Calculated properties

DFT (r2SCAN) gives V2Ni3Ga (space group Cmmm) a spontaneous magnetization of 0.69 T and a spin polarization ratio at the Fermi level of 16 %.